Simulation summary

At the WC level, trigonal ordered In₀.₅Al₀.₅N [P3m1, no. 156] (-0.8% isotropic strain within the (0001) plane) shows a calculated E_g of 0.98 eV. Measurements on In0.5Al0.5N (alloy, wurtzite, P63mc) find an optical gap of 2.56 eV (film, sputtered on sapphire, degenerate n-type 10^20-10^21 cm-3, Burstein-Moss shifted).
According to rev-vdW-DF2, WMo3O12 [Pm] (+2% biaxial strain in the (001) plane, other dimensions held) has a calculated E_g of 1.62 eV.
According to HSEsol, cubic ordered KBr₀.₇₅Cl₀.₂₅ [Pm3̄m, no. 221] has a calculated E_g of 5.53 eV.
At the HSE06 level, rhombohedral AlGa₂O₆Sc [R3, no. 146] (constrained to the ScIn₂AlO₆ lattice) shows a calculated E_g of 3.82 eV.